Calculated properties

Zn4TeSe3 [R3m] | r2SCAN+rVV10 | r2SCAN-BTE phonon thermal conductivity at 300 K, maximised over all directions: 13.08 W/(m K)
Ba2ZnTeO6 [Fm-3m, #225] | r²SCAN | r2SCAN-BTE phonon thermal conductivity at 300 K, maximised over all directions: 4.45 W/(m K)
Mg4CdSe5 [R3m, #160] | r2SCAN+rVV10 | r2SCAN-BTE phonon thermal conductivity at 300 K, maximised over all directions: 10.22 W/(m K)
SnGe4Te4Se [R3m, #160] | r2SCAN+rVV10 | r2SCAN-BTE phonon thermal conductivity at 300 K, maximised over all directions: 2.94 W/(m K)
CuCdAlTe3 [C2221, #20], temperature: 300 | r²SCAN | r2SCAN-BTE phonon thermal conductivity at 300 K, maximised over all directions: 4.90 W/(m K) | lattice contribution to the thermal conductivity at 300 K (directional average, single isotope per element, r2SCAN + BTE): 4.37 W/(m K) | four-phonon (4ph) share of scattering among the phonons responsible for heat transport at 300 K from the Peierls–Boltzmann equation in r2SCAN: 15.9 % | phonon mean free path at which the normalized cumulative κ_L reaches 0.5 (BTE with r2SCAN, T = 300 K): 125.2 nm | lattice thermal conductivity κ_a at 300 K from r2SCAN BTE calculations: 3.43 W/(m K) | phonon thermal conductivity along b at 300 K from r²SCAN Boltzmann transport calculations: 4.62 W/(m K)
Ba4InTaO8 [Cmmm, #65] | r²SCAN | r2SCAN-BTE phonon thermal conductivity at 300 K, maximised over all directions: 3.57 W/(m K)
ZnBeSi2N4 [Pc], temperature: 300, grain: 50 | r²SCAN | r2SCAN-BTE phonon thermal conductivity at 300 K, maximised over all directions: 41.46 W/(m K) | lattice contribution to the thermal conductivity at 300 K (directional average, single isotope per element, r2SCAN + BTE): 38.52 W/(m K) | four-phonon (4ph) share of scattering among the phonons responsible for heat transport at 300 K from the Peierls–Boltzmann equation in r2SCAN: 2.0 % | phonon mean free path at which the normalized cumulative κ_L reaches 0.5 (BTE with r2SCAN, T = 300 K): 277.9 nm | lattice thermal conductivity κ_a at 300 K from r2SCAN BTE calculations: 33.45 W/(m K) | phonon thermal conductivity along b at 300 K from r²SCAN Boltzmann transport calculations: 36.40 W/(m K)
spinel MnCr2S4 [Fd-3m], temperature: 300 | r²SCAN (remark: without scattering by spins) | r2SCAN-BTE phonon thermal conductivity at 300 K, maximised over all directions: 18.24 W/(m K) | lattice contribution to the thermal conductivity at 300 K (directional average, single isotope per element, r2SCAN + BTE): 18.40 W/(m K) | lattice thermal conductivity κ_a at 300 K from r2SCAN BTE calculations: 18.24 W/(m K) | phonon thermal conductivity along b at 300 K from r²SCAN Boltzmann transport calculations: 18.24 W/(m K) | lattice contribution to the c-axis thermal conductivity at 300 K from Boltzmann transport theory at the r2SCAN level: 18.24 W/(m K)
MgCdSe2 [I-42d, #122], temperature: 300 | r²SCAN | r2SCAN-BTE phonon thermal conductivity at 300 K, maximised over all directions: 5.91 W/(m K) | lattice contribution to the thermal conductivity at 300 K (directional average, single isotope per element, r2SCAN + BTE): 6.02 W/(m K) | four-phonon (4ph) share of scattering among the phonons responsible for heat transport at 300 K from the Peierls–Boltzmann equation in r2SCAN: 17.5 % | phonon mean free path at which the normalized cumulative κ_L reaches 0.5 (BTE with r2SCAN, T = 300 K): 139.5 nm | lattice thermal conductivity κ_a at 300 K from r2SCAN BTE calculations: 5.91 W/(m K) | phonon thermal conductivity along b at 300 K from r²SCAN Boltzmann transport calculations: 5.91 W/(m K)
aluminium antimonate [Cmmm, #65] | r²SCAN | r2SCAN-BTE phonon thermal conductivity at 300 K, maximised over all directions: 57.97 W/(m K) | increase in κ_L from natural abundance to isotopically pure at 300 K in r2SCAN: 1.05 %
Ca3Se2S [Cc, #9] | r2SCAN+rVV10 | r2SCAN-BTE phonon thermal conductivity at 300 K, maximised over all directions: 3.11 W/(m K)
Ca2Ti3O8 [C2/m] | r²SCAN | r2SCAN-BTE phonon thermal conductivity at 300 K, maximised over all directions: 3.14 W/(m K)
Ba3Sr4O7 [Immm, #71] | r²SCAN | r2SCAN-BTE phonon thermal conductivity at 300 K, maximised over all directions: 2.54 W/(m K)
magnesium sulphite [R-3, #148] | r²SCAN | r2SCAN-BTE phonon thermal conductivity at 300 K, maximised over all directions: 5.16 W/(m K)
Ba2GeAs2 [P21/c, #14] | r2SCAN+rVV10 | r2SCAN-BTE phonon thermal conductivity at 300 K, maximised over all directions: 1.87 W/(m K)
RbScTe2 [R-3m, #166] | r²SCAN | r2SCAN-BTE phonon thermal conductivity at 300 K, maximised over all directions: 2.87 W/(m K)
Mg4ZnO5 [C2/m, #12] | r2SCAN+rVV10 | r2SCAN-BTE phonon thermal conductivity at 300 K, maximised over all directions: 22.99 W/(m K) | isotope effect P = κ_pure/κ_nat − 1 on the lattice thermal conductivity at 300 K in vdW-corrected r2SCAN: 4.3 %
SnGe3O8 [P3221, #154] | r²SCAN | r2SCAN-BTE phonon thermal conductivity at 300 K, maximised over all directions: 4.16 W/(m K)
fergusonite LuNbO4 [C2/c] | r²SCAN | r2SCAN-BTE phonon thermal conductivity at 300 K, maximised over all directions: 5.52 W/(m K)
AgZn2AlTe4 [I-42m, #121] | r²SCAN | r2SCAN-BTE phonon thermal conductivity at 300 K, maximised over all directions: 4.68 W/(m K)
Zn5TeSe4 [I-4, #82], temperature: 300 | r2SCAN+rVV10 | r2SCAN-BTE phonon thermal conductivity at 300 K, maximised over all directions: 13.27 W/(m K) | lattice contribution to the thermal conductivity at 300 K (directional average, single isotope per element, r2SCAN + BTE): 13.67 W/(m K) | r2SCAN+rVV10 four-phonon scattering fraction for heat-carrying modes at 300 K: 14.2 % | phonon mean free path at which the normalized cumulative κ_L reaches 0.5 (BTE with r2SCAN, T = 300 K): 165.4 nm | lattice thermal conductivity κ_a at 300 K from r2SCAN BTE calculations: 13.27 W/(m K) | phonon thermal conductivity along b at 300 K from r²SCAN Boltzmann transport calculations: 13.27 W/(m K)
CaCdZn2O4 [I-42m] | r²SCAN | r2SCAN-BTE phonon thermal conductivity at 300 K, maximised over all directions: 11.32 W/(m K)
ScGaO3 [P63cm, #185] | r²SCAN | r2SCAN-BTE phonon thermal conductivity at 300 K, maximised over all directions: 13.58 W/(m K)
HfSnO4 [P2/c, #13], temperature: 300 | r²SCAN | r2SCAN-BTE phonon thermal conductivity at 300 K, maximised over all directions: 18.13 W/(m K) | lattice contribution to the thermal conductivity at 300 K (directional average, single isotope per element, r2SCAN + BTE): 16.01 W/(m K) | four-phonon (4ph) share of scattering among the phonons responsible for heat transport at 300 K from the Peierls–Boltzmann equation in r2SCAN: 2.6 % | phonon mean free path at which the normalized cumulative κ_L reaches 0.5 (BTE with r2SCAN, T = 300 K): 74.3 nm | lattice thermal conductivity κ_a at 300 K from r2SCAN BTE calculations: 16.76 W/(m K) | phonon thermal conductivity along b at 300 K from r²SCAN Boltzmann transport calculations: 12.78 W/(m K)